DFT results

formula & case & method & remark & principal value of A(⁶⁹Ga) closest to zero [MHz] & ⁶⁹Ga A-tensor eigenvalue of intermediate magnitude [MHz] & principal value of A(⁶⁹Ga) with the greatest magnitude [MHz] \\
\hline
gallium nitride & zinc–arsenic defect pair (Zn$_{Ga}$–As$_{N}$), charge 0, spin 1/2, about Cs symmetry, nucleus: Ga with 3 N at 1.92 to 1.94 Å and 1 As at 2.28 Å, 2.28 Å from the atom with the most spin, mean of 2 alike & HSE06 & the isotropic part lacks core polarization & -33.0 & -44.4 & -45.6 \\
gallium arsenide & sulfur–nitrogen defect pair (S$_{As}$–N$_{As}$), charge 0, spin 1/2, about Cs symmetry, nucleus: Ga with 4 As at 2.45 to 2.47 Å, 7.57 Å from the atom with the most spin & HSE06 & this charge is never the stable one; probably depends on the cell's size; rough, as it's sensitive to the k-mesh; the isotropic part lacks core polarization & 87.9 & 89.0 & 94.1 \\